Simulation summary

DFT-r2SCAN predicts that Sb migration by the vacancy mechanism in Ti5Si3 [P63/mcm] (starting from Sb on Ti's site and a vacancy of Ti, whose lowest pair has Sb moved to Si's site) has a Sb magnetic moment at the saddle point of 0 Bohr magnetons, a relaxation volume at the saddle point of 8.7 Å3, a minimum Sb-Si distance at the transition state of 2.64 Å and a minimum Sb-Ti distance at the transition state of 2.71 Å.